Formula & Space group & Case & Functional & Result \\
\hline
BeZn2SSe2 & Imm2 & (100) facet, 7.6 Å film & HSE06 hybrid DFT & computed band gap 3.43 eV \\
Ti3W3Al2 & R32 & chromium incorporated on the tungsten sublattice (CrW), 1 in 12 & HSE06 hybrid DFT & density of states within about 0.4 eV of the Fermi level 0.649 states/eV per atom \\
BaIrPtGa2 & P4/nmm & (100) facet, 8.7 Å film & optB88-vdW & work function 3.21 eV \\
Ta2S & - & two-dimensional structure & r2SCAN+D3(BJ)-ATM & work function 3.89 eV \\